Computed values

DFT-HSE06 predicts that Ni substituting for Zn (Ni(Zn)) (next to 4 Ag and 8 Zn) in Zn₅Ag₄ (I4/mmm) (1 in 15) has a substitutional energy of 0.21 eV. r²SCAN+SOC gives a neutral missing S atom (v(S)) (site 2 of 2) in Cu₂SrGeS₄ (P3₂21) (24-atom cell, from the pure elements) an energy of formation of 2.26 eV. DFT-r2SCAN gives Co₆BaAs₄ (I4/mmm) a volume per atom of 15.6 A^3/atom. DFT-r2SCAN gives a neutral missing Ta atom (v(Ta)) (3-fold site) in NbTaC₂ (P31m) (36-atom cell) a DOS within ~0.4 eV of E_F of 0.391 states/eV per atom. PET-MAD-S 1.6 (machine-learned potential) gives Al₂AuTi₃ (100) (Cmmm) (7.8 Å film) a specific surface energy of 1.92 J/m2. DFT-r2SCAN gives Hf substituting for Ti in K2TiS3 (C2/c) (1 in 4) a lattice constant a of 11.80 Å, a lattice parameter b of 8.345 Å, a length of lattice vector c of 6.611 Å, an avg. dopant–NN distance (5 neighbors) of 2.462 Å and a volumetric strain based on volume per atom of 1.966 %. r²SCAN+rVV10 gives Pb substituting for Fe (Pb(Fe)) in Sn₂Fe (Fmmm) (1 in 12) a DOS within ~0.4 eV of E_F of 0.493 states/eV per atom, a DOS spin polarization near E_F of -2.55 %, a total spin magnetic moment of the cell of 2.406 μ_B and a maximum atom-resolved spin moment of 2.751 μ_B. TM gives a neutral Hg-on-Te antisite defect (Hg(Te)) (site 3 of 6) in Hg₅CdTe₆ (P3m1) (36-atom cell, from the pure elements) (remark: doubtful: it includes the strain energy of another functional's geometry) an energy of formation of 1.69 eV. PET-OMat-S (machine-learned potential) predicts that Re substituting for Ru (Re(Ru)) in B2 AlRu (Pm3̄m) (1 in 16) has a substitutional energy of 1.13 eV. DFT-HSE06 gives LaFe2Ga9 (P6/mmm) a DOS within ~0.4 eV of E_F of 0.289 states/eV per atom. DFT-HSE06 predicts that F substituting for Cl (F(Cl)) in Na₂H₄BO₄Cl (P4/nmm) (1 in 4) has a calculated largest E_g near the Fermi energy of 6.641 eV and a calculated electronic gap between occupied and empty levels of 6.641 eV. DFT-PBEsol predicts that Al₂Ba₃GeSi (Imm2) has a calculated energy band gap of 0.00 eV.